Calculated properties

Calculations on the (10-1) Th₂OsSn surface (P2₁/m) with r²SCAN+rVV10 yield a surface energy of 1.20 J/m².